Calculated properties

formula  symmetry  functional  CBM effective mass [m_e]
Ga4AlNPAs3  Cm  DFT-HSE06  0.11